First-principles data

ThZr3S8 (space group P-3m1) / r²SCAN+D4 / enthalpy of formation: -1.86 eV atom⁻¹
spinel Co2MnS4 / DFT-r2SCAN / enthalpy of formation: -0.68 eV atom⁻¹
wurtzite AlAs (space group P63mc) / r²SCAN+rVV10 / enthalpy of formation: -0.60 eV atom⁻¹; vs experiment: AlAs (F-43m): formation enthalpy = -116.3 kJ/mol (298.15 K)
CuHgBe2GaTe5 (space group C2221) / r²SCAN+rVV10 / enthalpy of formation: -0.31 eV atom⁻¹
triclinic CaNiP2O7 (space group P-1, no. 2) / r²SCAN+U / enthalpy of formation: -2.60 eV atom⁻¹
triclinic Sr16Ag2Zr3Ti11O48 (space group P1, no. 1) / r²SCANh / enthalpy of formation: -3.19 eV atom⁻¹
triclinic Cu2Au13 (space group P-1, no. 2) / DFT-r2SCAN / enthalpy of formation: -0.01 eV atom⁻¹
orthorhombic CuGa2TaN4 (space group Pmn21, no. 31) / DFT-r2SCAN / enthalpy of formation: -0.58 eV atom⁻¹